Relaxed structures from a DFT study of a free-standing (101) film of 8 cation layers cut from polar orthorhombic (Pca21) ZrO2; polar axis c, at -3% biaxial strain, bare, faces named by its polarization as cut

They can include metastable forms, forms that only their symmetry keeps from distorting, and reference structures, such as a clean host or a free molecule. Many lattices were held, and may come from another functional. Learned potentials proposed many of the starting structures, and made any amorphous part.

A film (32 O and 16 Zr atoms), relaxed in r2SCAN+rVV10:
48
Lattice="4.9104 0 0 0 7.1055 0 0 0 28.8" pbc="T T F"
O 1.767 5.222 7.019
O 2.11 1.658 7.36
O 4.383 2.804 7.526
Zr 1.268 6.999 7.659
Zr 1.215 3.459 7.898
O 4.28 6.915 8.158
Zr 3.625 1.71 9.149
O 2.76 3.605 9.402
O 2.176 7.044 9.427
O 0.471 4.563 9.574
Zr 3.636 5.476 9.661
O 0.599 1.964 9.768
O 4.449 6.652 11.088
O 2.875 1.85 11.193
Zr 1.411 3.46 11.297
Zr 1.366 0.298 11.38
O 2.403 5.33 11.353
O 0.51 1.917 12.323
O 0.323 4.443 12.781
O 2.323 0.112 13.141
Zr 3.594 5.473 13.141
O 2.634 3.504 13.209
Zr 3.691 1.709 13.392
O 4.705 7.045 13.907
O 4.648 2.512 15.034
Zr 1.407 3.614 14.979
O 2.65 5.412 14.95
O 2.354 1.643 15.17
Zr 1.301 6.964 15.283
O 0.273 5.166 15.783
O 2.394 3.588 16.743
O 0.242 0.543 16.912
Zr 3.579 1.831 16.988
O 2.615 6.913 17.084
Zr 3.684 5.107 17.199
O 4.699 3.368 17.798
O 2.523 1.762 18.795
Zr 1.31 7.018 18.767
O 2.241 5.024 18.949
O 4.56 5.843 18.971
Zr 1.159 3.326 19.418
O 0.125 1.447 19.61
O 2.148 7.009 20.575
Zr 3.497 1.39 20.835
Zr 3.539 5.278 20.769
O 0.097 3.962 20.917
O 2.574 3.214 21.045
O 4.251 6.84 21.781

A film (32 O and 16 Zr atoms), relaxed in r2SCAN+rVV10:
48
Lattice="4.9104 0 0 0 7.1055 0 0 0 28.8" pbc="T T F"
O 1.777 5.26 7.012
O 2.121 1.697 7.357
O 4.394 2.84 7.521
Zr 1.278 7.038 7.652
Zr 1.225 3.499 7.893
O 4.291 6.953 8.154
Zr 3.634 1.748 9.144
O 2.769 3.643 9.396
O 2.186 7.082 9.421
O 0.481 4.601 9.568
Zr 3.645 5.514 9.657
O 0.607 2.002 9.765
O 4.456 6.689 11.085
O 2.882 1.887 11.188
Zr 1.417 3.497 11.294
O 2.41 5.367 11.348
Zr 1.373 0.336 11.373
O 0.516 1.952 12.321
O 0.327 4.479 12.777
O 2.326 0.147 13.135
Zr 3.597 5.509 13.137
O 2.638 3.539 13.204
Zr 3.695 1.745 13.386
O 4.706 7.08 13.908
O 2.651 5.444 14.945
O 4.648 2.55 15.031
Zr 1.41 3.648 14.975
O 2.356 1.677 15.164
Zr 1.303 6.997 15.279
O 0.276 5.2 15.784
O 2.396 3.619 16.74
O 0.247 0.583 16.91
Zr 3.58 1.863 16.983
O 2.617 6.945 17.077
Zr 3.686 5.139 17.199
O 4.699 3.4 17.803
O 2.53 1.789 18.793
Zr 1.312 7.049 18.764
O 2.241 5.055 18.943
O 4.555 5.887 18.967
Zr 1.166 3.355 19.415
O 0.135 1.481 19.623
O 2.149 7.034 20.573
Zr 3.498 1.411 20.837
Zr 3.541 5.306 20.769
O 0.124 4.021 20.913
O 2.595 3.246 21.041
O 4.248 6.867 21.788
